Compound & Symmetry & System & Theory & Remark & Result \\
\hline
dissociation of adsorbed HCOOH into adsorbed CHOH and O on CO-precovered Ru(0001) (9.8 CO per nm²) & - & 1.02 nm² cell & harmonic transition-state theory on optB88-vdW//rev-vdW-DF2 & the same calculation in rev-vdW-DF2 missed its lab check on clean surfaces' barriers; any barrier to entering the layer is left out & log10 of the reaction probability per collision from the gas (300 °C, if the layer doesn't block it) -7.8 \\
NbIrSi & No. 62 & r2SCAN structure, axes b < a < c & HSE06 + Boltzmann transport with a constant relaxation time & the same calculation in r2SCAN missed its lab check on Hall coefficients for a constant mean free path; a component's sign depends on the scattering that is assumed & ordinary weak-field Hall coefficient at 295 K (negative if electron-like) (field along a) -5.12 ×10⁻¹⁰ m³/C; ordinary weak-field Hall coefficient at 295 K (negative if electron-like) (field along b) -1.93 ×10⁻¹⁰ m³/C; ordinary weak-field Hall coefficient at 295 K (negative if electron-like) (field along c) -17.5 ×10⁻¹⁰ m³/C; ordinary weak-field Hall coefficient at 295 K (negative if electron-like) (averaged over directions) -8.18 ×10⁻¹⁰ m³/C \\
Rh–(cyclic C(CH$_2$)CHCHCHCH) fragment on the Rh(211) surface & - & - & r2SCAN+rVV10//rev-vdW-DF2 & the same calculation in rev-vdW-DF2 missed its lab check; the slab's lower magnetic state isn't used & formation energy (against Rh(s), CH4(g) and H2(g)) 4.87 eV \\
Si3≡Si• dangling bond near the HfO$_2$/Si(001) interface & - & 0.7 Å into the Si from interface 2, the lower (001) face of Si against HfO2, total charge 0, reaction: Si• + HCl → Si-Cl + H & r2SCAN + transition-state theory with a kT/h prefactor & one path at one site in one model; the released atom ends up bonded, not free; the products have a lower arrangement; not checked against measurements & log10 of the zero-point-corrected reverse rate per second (at 125 °C) 0.4; log10 of the zero-point-corrected reverse rate per second (at 400 °C) 5.8 \\
bare MnO(100) & - & reaction Mn(acac)2* + 2 H* (on O) → Mn vacancy holding 2 H + Mn(acac)2(g) at a top Mn atom (originally bonded to 5 O), 1.35 nm² cell & r2SCAN+rVV10 & not checked against measurements; a state may be metastable; a structure isn't fully relaxed & desorption energy of the etch product 2.85 eV \\
O vacancy in amorphous In–Ga–O with a cation ratio In:Ga of 2:1 & - & 180-atom sample no. 4 & r2SCAN meta-GGA & a learned potential made the glass; not checked against measurements & long-range migration barrier from the deepest site (charge +2) 1.45 eV \\
α-quartz silicon dioxide & No. 154 & Ir replacing Si (IrSi), charge 0, spin 3/2, about C1 symmetry, nucleus: O with 1 Si at 1.61 Å and 1 Ir at 1.84 Å, 1.84 Å from the atom with the most spin & HSE06 hybrid DFT & - & isotropic ¹⁷O hyperfine coupling a -8.84 MHz; axial ¹⁷O hyperfine coupling b (A∥ = a + 2b) 7.27 MHz; quadrupole coupling eQVzz/h of ¹⁷O -5.11 MHz; field-gradient asymmetry η 0.38; net spin on the atom (in its Voronoi cell) 0.266 electrons; net s spin on the atom (in its PAW sphere) 0.005 electrons \\
freestanding Hf$_{0.5}$Zr$_{0.5}$O$_2$ membrane with (112) faces and 8 cation layers, derived from the tetragonal P42/nmc polymorph & - & indexed on a 3.6 × 3.6 × 5.2 Å cell, Hf and Zr in alternate planes, with 3 NH3 taken up on each face per 37 Å² cell & r2SCAN+rVV10 & not checked against measurements; it may have no barrier to the lower form; only metastable & surface energy (mean of both faces, relative to the crystal and free NH3 at 0 K) 0.49 J/m2; energy relative to the bulk monoclinic (P21/c) phase and free NH3 at 0 K 235.1 meV per cation; energy above the lowest structure found for this film 93 meV per cation \\